{"formula": "H-covered GaN(000-1)", "case": "reaction Mg(C5H5)2(g) + H* → MgC5H5* + C5H6(g) (exchange with a surface group; the molecule's C atom bonds to the surface group's H atom, and the rest of the molecule stays on the surface) at a surface N atom, H on three top atoms in four, 1.05 nm² cell", "xc": "transition-state theory on r2SCAN+rVV10", "remark": "not checked against measurements; a lower path may exist", "log10 of the rate constant of crossing the barrier in s⁻¹ (from an intermediate, 700 °C)": 5.3, "log10 of the rate constant of crossing the barrier in s⁻¹ (from an intermediate, 900 °C)": 6.5, "log10 of the rate constant of crossing the barrier in s⁻¹ (from an intermediate, 1100 °C)": 7.4}
{"formula": "Ge(100)-2×1 with the dangling bond of every dimer atom saturated by one H", "case": "etch step (*Ge)2(*GeH)GeH + HF(g) + H2O(g) → (*Ge)2GeHF + *GeH2 + H2O(g) (HF breaking the Ge-Ge dimer bond, with H2O as the proton's relay), simulation cell of 1.28 nm²", "xc": "transition-state theory on HSE06-D3(BJ)//r2SCAN+rVV10 with a ωB97M-V cluster correction", "remark": "r2SCAN+rVV10 missed its lab check on barriers", "log10 of the rate constant of crossing the barrier in s⁻¹ (from the adsorbed state, 25 °C)": -14.1, "log10 of the rate constant of crossing the barrier in s⁻¹ (from the adsorbed state, 250 °C)": -3.0, "log10 of the rate constant of crossing the barrier in s⁻¹ (from the adsorbed state, 600 °C)": 2.8}
{"formula": "clean (0001) surface of Ru", "case": "reaction Ru(dmbd)(CO)3 → Ru(dmbd)(CO)2* + CO* (dissociative adsorption; dmbd = 2,3-dimethylbutadiene), A = 1.01 nm² per surface cell", "xc": "transition-state theory on RPBE//r2SCAN+rVV10", "remark": "r2SCAN+rVV10 missed its lab check on barriers; a lower path may exist", "log10 of the rate constant of crossing the barrier in s⁻¹ (from the adsorbed state, 100 °C)": 11.8, "log10 of the rate constant of crossing the barrier in s⁻¹ (from the adsorbed state, 200 °C)": 12.1}
{"formula": "OH-terminated amorphous SiO2 (4.1 OH nm⁻²)", "case": "etch step (*O)Si(OH)3 + H2O(g) + H2O(g) → *OH + H2O(g) + Si(OH)4(g) (H2O breaking the last Si-O back bond, with a second H2O as the proton's relay; once the site has reacted with 2 H2O), four-coordinate Si site, Si-O = 1.61/1.61/1.63/1.65 Å in the initial state, 1.63 Å bond dissociates, 1.45 nm² periodic cell", "xc": "transition-state theory on RPBE//r2SCAN+rVV10", "remark": "r2SCAN+rVV10 missed its lab check on barriers; a higher saddle may lie on the way; one patch of a glass that a learned potential made; one site of one small amorphous model; the products lie above the transition state; the surface is metastable, as it has a lower form", "log10 of the rate constant of crossing the barrier in s⁻¹ (from the adsorbed state, 25 °C)": -21.2, "log10 of the rate constant of crossing the barrier in s⁻¹ (from the adsorbed state, 250 °C)": -7.7}